First-principles data

* oxygen vacancy with F added, close to the interface between Al2O3 and As-terminated GaAs(001), depth 1.8 Å into a-Al2O3 above interface 1, the upper GaAs(001) face with As termination: r²SCAN (remark: one site in one model; includes a wider rearrangement of the stack; its depth differs with its charge; not checked against measurements) E_bind(F) referenced to F interstitial 5.4 Å deep in a-Al2O3, EF = (EV + EC)/2 of GaAs, positive for binding 0.65 eV, Eb (>0 bound) vs. interstitial F at 5.4 Å in a-Al2O3, EF = E_CBM(GaAs) 0.65 eV